DFT results

Within r²SCAN+rVV10, InSiTe3 [R-3] is found to have a highest hole effective mass in any crystal direction of 2.20 m₀, a splitting between the top two valence bands at the VBM of 0.41 eV, a minimum energy separation to the next conduction band for states near the CBM of 0.29 eV, a minimum energy spacing between the highest and second-highest valence bands near the band edge of 0.00 eV and a mean in-plane effective mass of holes mh* of 0.51 m₀.
Within r²SCAN+rVV10, LiBaSb [P-6m2] is found to have a highest hole effective mass in any crystal direction of 1.03 m₀, a splitting between the top two valence bands at the VBM of 0.21 eV, a minimum energy separation to the next conduction band for states near the CBM of 0.09 eV, a minimum energy spacing between the highest and second-highest valence bands near the band edge of 0.00 eV, a mean effective mass m* of the heavier charge carrier of 0.47 m₀ and an electron–hole directional contrast of 21.1.
Within r²SCAN, tetragonal CaPbS₂ [I4₁/amd, #141] is found to have a highest hole effective mass in any crystal direction of 6.73 m₀, a splitting between the top two valence bands at the VBM of 0.19 eV, a minimum energy separation to the next conduction band for states near the CBM of 0.00 eV, a minimum energy spacing between the highest and second-highest valence bands near the band edge of 0.00 eV and a larger of mean me* and mean mh* at the r²SCAN level of 0.28 m₀.
Within r²SCAN+rVV10, cubic Cl₆Ga₂Pd [Fm-3m, #225] is found to have a highest hole effective mass in any crystal direction of 2.11 m₀, a splitting between the top two valence bands at the VBM of 0.08 eV, a minimum energy separation to the next conduction band for states near the CBM of 1.02 eV, a minimum energy spacing between the highest and second-highest valence bands near the band edge of 0.00 eV, a m*_max (electrons and holes, all directions) of 2.11 m₀ and a max(m*_DOS,e, m*_DOS,h) of 10.69 m₀.